Simulation summary

r2SCAN run on low-density amorphous InGaZnO4 (5.24 g/cm³), Ga atom (bonded to 5 O; 3.01 Å from the defect) at interstitial H (charge -1; as a hydroxyl; nearest metals In at 2.6 Å, Zn at 2.6 Å, Ga at 3.0 Å, Ga at 3.0 Å and Ga at 3.1 Å) (remark: not checked against measurements; a learned potential made the glass; metals trap two of the electrons, and in HSE06 such forms are almost never as stable as charge +1; without the cell's charged background, about 0.2 eV higher per unit of positive charge; with the core hole its sign may differ) finished: initial-state chemical shift of the Ga 1s binding energy from its mean in the defect-free film = -0.49 eV, Ga 1s BE shift (initial state only, same atom, defective minus pristine) = 0.07 eV